## CaO6SrTi2 (R3, #146)
HSE06 hybrid DFT results
remark: doubtful: it includes the strain energy of another functional's geometry
mixing energy relative to CaTiO3 and SrTiO3 in the R-3 structure: 1.168 meV atom⁻¹